First-principles data

CoTiSi in P-62m, No. 189, -3.6% biaxial strain in the (11-20) plane / PBE / lattice strain perpendicular to the (11-20) planes: 3.247 %
BiSb in R3m, No. 160, +4.5% biaxial strain in the (11-20) plane / PBEsol / lattice strain perpendicular to the (11-20) planes: -2.612 %
LaKNBr in R3m, No. 160, +0.8% biaxial strain in the (11-20) plane / PBEsol / lattice strain perpendicular to the (11-20) planes: -0.594 %
NbTaCN in P3m1, No. 156, +2.4% biaxial strain in the (11-20) plane / PBEsol / lattice strain perpendicular to the (11-20) planes: -2.952 %
SnMgN2 in P3m1, No. 156, +0.8% biaxial strain in the (11-20) plane / PBE / lattice strain perpendicular to the (11-20) planes: -0.547 %
CaFCl in P6_3/mmc, No. 194, -1% biaxial strain in the (11-20) plane / PBE / lattice strain perpendicular to the (11-20) planes: 0.989 %
Ta2NbCrN4 in P3m1, -2.25% biaxial strain in the (11-20) plane / PBE / lattice strain perpendicular to the (11-20) planes: 2.811 %
GeSi2C3 in P6_3mc, No. 186, -2.4% biaxial strain in the (11-20) plane / PBE / lattice strain perpendicular to the (11-20) planes: 0.952 %
Ge3Si2C in P3m1, +1% biaxial strain in the (11-20) plane / PBEsol / lattice strain perpendicular to the (11-20) planes: -0.596 %
SiSbAsO7 in P6_3, No. 173, +1.6% biaxial strain in the (11-20) plane / PBE / lattice strain perpendicular to the (11-20) planes: -0.857 %
TaNbCo3Cu3 in P-6m2, +1.2% biaxial strain in the (11-20) plane / r2SCAN / lattice strain perpendicular to the (11-20) planes: -1.099 %
Ge3Si3N8 in P-6, No. 174, +0.8% biaxial strain in the (11-20) plane / PBE / lattice strain perpendicular to the (11-20) planes: -0.629 %
SnTa3S6 in P6_3/mcm, No. 193, -0.8% biaxial strain in the (11-20) plane / PBEsol / lattice strain perpendicular to the (11-20) planes: 0.340 %
ZnHgSSe in P3m1, No. 156, -1% biaxial strain in the (11-20) plane / PBEsol / lattice strain perpendicular to the (11-20) planes: 1.158 %
RuNiGe4 in R-3m, +1% biaxial strain in the (11-20) plane / PBEsol / lattice strain perpendicular to the (11-20) planes: -1.407 %
Mg2CdZn3O6 in P3m1, -2.4% biaxial strain in the (11-20) plane / PBEsol / lattice strain perpendicular to the (11-20) planes: 2.171 %
Ge3Sn3N8 in R-3m, No. 166, +2% biaxial strain in the (11-20) plane / PBEsol / lattice strain perpendicular to the (11-20) planes: -0.929 %
Mo2VN3 in P-6m2, No. 187, +1.6% biaxial strain in the (11-20) plane / PBEsol / lattice strain perpendicular to the (11-20) planes: -1.093 %
delta-Al3Pd2, -1.5% biaxial strain in the (11-20) plane / PBEsol / lattice strain perpendicular to the (11-20) planes: 1.196 %
lonsdaleite-type Sn, -1% biaxial strain in the (11-20) plane / PBEsol / lattice strain perpendicular to the (11-20) planes: 0.705 %
Mo3TiCN3 in P3m1, No. 156, -0.75% biaxial strain in the (11-20) plane / r2SCAN / lattice strain perpendicular to the (11-20) planes: 0.505 %
Zn2MgTe3 in P3m1, No. 156, +1.6% biaxial strain in the (11-20) plane / r2SCAN / lattice strain perpendicular to the (11-20) planes: -1.197 %
InAl3P4 in P3m1, +3% biaxial strain in the (11-20) plane / PBE / lattice strain perpendicular to the (11-20) planes: -1.705 %
Mn2NiS2Se in P3m1, +1% biaxial strain in the (11-20) plane / PBEsol (remark: doubtful) / lattice strain perpendicular to the (11-20) planes: -0.789 %
LiNbO3-type TaLiO3, -2.4% biaxial strain in the (11-20) plane / PBEsol / lattice strain perpendicular to the (11-20) planes: 1.397 %
wurtzite AlSb, +1% biaxial strain in the (11-20) plane / PBE / lattice strain perpendicular to the (11-20) planes: -0.579 %
hexagonal close-packed Re, +1% biaxial strain in the (11-20) plane / PBE / lattice strain perpendicular to the (11-20) planes: -0.782 %
Al2InScO6 in R3, No. 146, +2% biaxial strain in the (11-20) plane / PBEsol / lattice strain perpendicular to the (11-20) planes: -1.398 %
AlInO3 in R32, No. 155, -2.25% biaxial strain in the (11-20) plane / PBE / lattice strain perpendicular to the (11-20) planes: 1.840 %
ScCdInO4 in R3m, -2% biaxial strain in the (11-20) plane / PBEsol / lattice strain perpendicular to the (11-20) planes: 2.635 %
Al2GaAsSb2 in P3m1, No. 156, +2% biaxial strain in the (11-20) plane / PBE / lattice strain perpendicular to the (11-20) planes: -1.040 %
Mn2AsP2 in P6_3/mmc, No. 194, +2.25% biaxial strain in the (11-20) plane / rev-vdW-DF2 / lattice strain perpendicular to the (11-20) planes: -1.487 %